{"compound": "RuNb7", "space_group": "No. 229", "method": "PBEsol", "ω_log [meV]": 17.7, "λL (clean limit) [nm]": 36, "ξ_clean [nm]": 164, "superconducting gap anisotropy on the Fermi surface [%]": 38, "product λ⟨ω²⟩ of EPC constant and mean square phonon frequency [meV²]": 244}
{"compound": "Ca2GaN", "space_group": "Cmcm", "method": "r2SCAN+rVV10", "mass density [g/cc]": 3.39, "energy relative to competing phases [meV atom⁻¹]": 56, "cohesive energy [eV/atom]": 3.86, "electronic DOS g(EF) [per eV per atom]": 0.31}
{"compound": "Mn2CsP2", "space_group": "No. 139", "method": "r2SCAN", "mass density [g/cc]": 4.14, "energy relative to competing phases [meV atom⁻¹]": -27, "cohesive energy [eV/atom]": 3.46, "electronic DOS g(EF) [per eV per atom]": 0.78}
{"compound": "AlReW", "space_group": "No. 99", "method": "r2SCAN", "heat of formation [eV/atom]": -0.17}
{"compound": "NbTa6Sb", "space_group": "No. 200", "method": "r2SCAN", "average volume per atom [Å³/atom]": 18.4}
{"compound": "Bi4Na4Cs", "space_group": "No. 123", "method": "r2SCAN+rVV10", "magnetic moment [μB per atom]": 0.00}
{"compound": "TiBa3Ge2O9", "space_group": "No. 15", "method": "HSE06", "calculated E_gap [eV]": 5.59}
{"compound": "RbSCN", "space_group": "No. 8", "method": "r2SCAN+rVV10", "average volume per atom [Å³/atom]": 23.0}
{"compound": "SrCuSb", "space_group": "P63/mmc", "method": "r2SCAN", "average volume per atom [Å³/atom]": 26.1}
{"compound": "BiAsO4", "space_group": "No. 11", "method": "G₀W₀@r2SCAN (with r2SCAN's spin-orbit coupling added)", "calculated G0W0+SOC direct band gap [eV]": 5.25, "calculated difference between the direct and fundamental band gaps (G0W0+SOC) [eV]": 0.12}
{"compound": "PrIr2B2", "space_group": "Fddd", "method": "r2SCAN", "remark": "4f moments left out", "magnetic moment [μB per atom]": 0.00}
{"compound": "MgRhH2", "space_group": "P4/mmm", "method": "r2SCAN", "mass density [g/cc]": 5.80, "energy relative to competing phases [meV atom⁻¹]": -15, "cohesive energy [eV/atom]": 3.36, "electronic DOS g(EF) [per eV per atom]": 0.14}
{"compound": "AgNaO2", "space_group": "No. 63", "method": "r2SCAN", "magnetic moment [μB per atom]": 0.00}
{"compound": "Sc4CS2", "space_group": "No. 65", "method": "r2SCAN", "calculated E_gap [eV]": 0.00}
{"compound": "LiMgH3", "space_group": "R3c", "method": "r2SCAN", "magnetic moment [μB per atom]": 0.00}
{"compound": "Na3AlAs2", "space_group": "Ibam", "method": "HSE06 with spin-orbit coupling", "offset of the lowest direct bandgap above the fundamental bandgap (HSE06 hybrid functional with spin–orbit interaction) [eV]": 0.06, "spin–orbit lowering of the HSE06 gap Eg [eV]": 0.00}
{"compound": "W2KO6", "space_group": "No. 123", "method": "r2SCAN, Reuss's bound at 300 K", "r2SCAN Reuss-averaged bulk modulus at 300 K [GPa]": 232.8}
{"compound": "Na3As-type Na3P", "method": "r2SCAN, of the electrons alone, at long wavelengths", "refractive index n": 2.534, "n_max − n_min": 0.033}
{"compound": "Sr2PI", "space_group": "No. 166", "method": "r2SCAN+rVV10", "calculated E_gap [eV]": 1.84}
{"compound": "CoNb4Ge", "space_group": "No. 124", "method": "r2SCAN", "magnetic moment [μB per atom]": 0.00}
{"compound": "SiS2", "space_group": "No. 137", "method": "r2SCAN+rVV10", "remark": "or more", "mh* along the heaviest direction [mₑ]": 50}
{"compound": "AuCu3B4Se8", "space_group": "No. 81", "method": "r2SCAN, of the electrons alone, at long wavelengths", "n_max − n_min": 0.071, "refractive index n": 3.059}
{"compound": "Nb5Zr2", "space_group": "No. 139", "method": "PBEsol with the coupling to phonons", "linear specific heat coefficient [mJ/(mol K²)]": 57.66}
{"compound": "ZnTl6S4", "space_group": "No. 186", "method": "HSE06", "calculated E_gap [eV]": 1.05}